DFT results

When CaMgTe2O6 (C2/c) is calculated with r2SCAN, the r2SCAN gap without the coupling is 3.54 eV.
We ran r2SCAN on YKO2 (P63/mmc) and found that its r2SCAN gap without the coupling is 4.69 eV.
We ran r2SCAN on LuCsGeS3 (P21/m) and found that its r2SCAN gap without the coupling is 1.41 eV.
We ran r2SCAN on AgLaBaCl6 (P-31c) and found that its r2SCAN gap without the coupling is 3.85 eV.
We ran r2SCAN on SiS2 (Pna21) and found that its r2SCAN gap without the coupling is 3.51 eV.
When C4H7K3O12P2 (P-1) is calculated with r2SCAN, the r2SCAN gap without the coupling is 5.53 eV.
When BiTlTeSe (R3m) is calculated with r2SCAN, the r2SCAN gap without the coupling is 0.55 eV.
We ran r2SCAN on CsCdGaF6 (Imma) and found that its r2SCAN gap without the coupling is 4.85 eV.
When PbCaNa2O4 (P2/m) is calculated with r2SCAN, the r2SCAN gap without the coupling is 1.60 eV.
When RuFeP4 (P2/m) is calculated with r2SCAN, the r2SCAN gap without the coupling is 0.48 eV.
We ran r2SCAN on AuBiTl2Cl6 (P1) and found that its r2SCAN gap without the coupling is 2.56 eV.
We ran r2SCAN on ThRb2Br4F2 (C2/m) and found that its r2SCAN gap without the coupling is 4.51 eV.